Computed values

We ran r2SCAN on hexagonal PbScPI₂ (space group P6̄m2, no. 187) and found that its orientationally averaged effective hole mass (harmonic average) is 1.088 m₀.
We ran PBEsol on orthorhombic AuCsSe (space group Cmcm, no. 63) ((001) biaxial strain, ε_∥ = +2.25%, ε_⊥ = 0) and found that its orientationally averaged effective hole mass (harmonic average) is 0.791 m₀, its strain-induced change in total energy is 3.010 meV atom⁻¹ and its average in-plane stress (σ_xx + σ_yy)/2 (tensile > 0) is 0.586 GPa.
When rhombohedral Ta₂NaLiO₆ (space group R3, no. 146) is calculated with PBEsol (remark: doubtful), the orientationally averaged effective hole mass (harmonic average) is 2.601 m₀.
When tetragonal HfZrPb₂O₆ (space group P4/mmm, no. 123) is calculated with PBEsol (remark: doubtful), the orientationally averaged effective hole mass (harmonic average) is 1.610 m₀.
When rhombohedral Ga₇PAs₆ (space group R3m, no. 160) ((0001) biaxial strain, ε_∥ = -3.6%, ε_⊥ = 0) is calculated with PBE, the orientationally averaged effective hole mass (harmonic average) is 0.116 m₀, the strain-induced change in total energy is 34.22 meV atom⁻¹ and the average in-plane stress (σ_xx + σ_yy)/2 (tensile > 0) is -6.931 GPa.
We ran PBEsol on a 2D form of calcium dichloride (CaCl₂) and found that its orientationally averaged effective hole mass (harmonic average) is 3.091 m₀.
When orthorhombic SiSe2 (space group Ibam) (-1.5% biaxial strain in the (100) plane) is calculated with rev-vdW-DF2, the orientationally averaged effective hole mass (harmonic average) is 1.202 m₀, the strain-induced change in total energy is 2.523 meV atom⁻¹ and the average in-plane stress (σ_xx + σ_yy)/2 (tensile > 0) is -0.912 GPa.
We ran rev-vdW-DF2 on triclinic Ag₂H₆SeSO₁₀ (space group P1, no. 1) (remark: doubtful) and found that its orientationally averaged effective hole mass (harmonic average) is 3.881 m₀.
When rhombohedral Co₃TiO₆ (space group R3, no. 146) is calculated with PBE (remark: doubtful: the gap is so narrow that the bands may be inverted), the orientationally averaged effective hole mass (harmonic average) is 3.768 m₀.
We ran r2SCAN on monoclinic Zn₄S₃Se (space group Pm, no. 6) (+1.5% strain applied along the [001] axis) and found that its orientationally averaged effective hole mass (harmonic average) is 0.438 m₀, its strain-induced change in total energy is 1.191 meV atom⁻¹ and its uniaxial stress (tension positive) is 1.320 GPa.
When cubic BaTiO3 (space group Pm-3m) is calculated with RPBE (remark: doubtful), the orientationally averaged effective hole mass (harmonic average) is 1.109 m₀.
When tetragonal strontium lanthanum gallate (SrLaGaO₄) (space group I4mm, no. 107) ((110) biaxial strain, ε_∥ = +1.5%, ε_⊥ = 0) is calculated with vdW-DF-cx (remark: doubtful), the orientationally averaged effective hole mass (harmonic average) is 2.529 m₀.
We ran AM05 on O3-ScNaO₂ (space group R3̄m, no. 166) and found that its orientationally averaged effective hole mass (harmonic average) is 0.971 m₀.
When cubic perovskite PbSnO3 (space group Pm-3m) (at 6 GPa) is calculated with BLYP (remark: doubtful), the orientationally averaged effective hole mass (harmonic average) is 1.512 m₀.
When willemite-II trisilicon tetranitride (space group I4̄3d, no. 220) (+2.4% strain applied along the [111] axis) is calculated with GFN1-xTB (tight binding) (remark: doubtful), the orientationally averaged effective hole mass (harmonic average) is 2.371 m₀.
We ran PBE on LiNbO3-type lithium metatantalate ((0001) in-plane biaxial strain of -0.5%) (remark: doubtful) and found that its orientationally averaged effective hole mass (harmonic average) is 1.865 m₀.